DFT results

Nb-Co-Al compound Nb2CoAl4 [Cm], in the ferromagnetic phase by HSE06 (remark: doubtful: it includes the strain energy of another functional's geometry) → formation energy -0.33 eV per atom
InZnI3 [C2/m] by r2SCAN+rVV10 → formation energy -0.82 eV per atom
Sc-Ir-Cu compound Sc2IrCu [Fm-3m] by HSE06 → formation energy -0.80 eV per atom
NbTiN (niobium titanium nitride) [P4/nmm] by RPA@r2SCAN → formation energy -0.87 eV per atom
MgSn2As2 [R-3m] by AM05 → formation energy -0.24 eV per atom
KGaS2 (potassium gallium sulfide) [C2] by HSE06 → formation energy -1.11 eV per atom
GaCuSi2O6 [R3] by LDA → formation energy -2.40 eV per atom
AgHoO2 (silver holmium oxide) [R-3m] by SevenNet-0 (machine-learned potential) (remark: not the ground state) → formation energy -2.20 eV per atom
CsH2PO4 [Fdd2] by PBEsol → formation energy -1.96 eV per atom [observed: CsH2PO4 (P21/m): formation enthalpy -374 kcal/mol, or -2.027 eV/atom (298 K)]
Hf2Al2C (hafnium aluminum carbide) [R-3m] by HSE06 → formation energy -0.52 eV per atom
Hf2TiMoN2 (hafnium titanium molybdenum nitride) [Amm2] by RPA@r2SCAN → formation energy -1.04 eV per atom
GaAsAl4N2P4 [Cm] by PET-OMAD-S (machine-learned potential) → formation energy -0.46 eV per atom
Mg4In4Sn [Cm] by OFR2 (remark: doubtful: it includes the strain energy of another functional's geometry) → formation energy -0.07 eV per atom
SnAu2Br8 (tin gold bromide) [P-1] by r2SCAN+D3(BJ) → formation energy -0.50 eV per atom
HgAsN [P3m1] by PBEsol → formation energy 0.39 eV per atom
VYSrBaO6 [I-4] by LAK (remark: doubtful: it includes the strain energy of another functional's geometry) → formation energy -3.25 eV per atom